DFT results

According to r²SCAN+rVV10, antipolar Pbca-HfO₂ with 6.25% of the host cations replaced by scandium and 1.56% of the oxygen sites left vacant to compensate (clamped to the polar phase's (001) plane at -1% biaxial strain, in its own lowest orientation, one quasi-random Hf30Sc2O63 cell) has an effective coordination number of scandium of 6.3, a mean bond length around Sc of 2.132 angstrom, an effective coordination number of hafnium of 6.8, a mean bond length around Hf of 2.124 angstrom, an effective coordination number of oxygen of 3.4 and a mean bond length around O of 2.123 angstrom.